Simulation summary

rhombohedral ordered Cd₀.₅Zn₀.₅Se₀.₅Te₀.₅(112̄0) surface (space group R3m), slab thickness = 6.5 Å by GGA-PBEsol -> surface energy 0.4 J/m²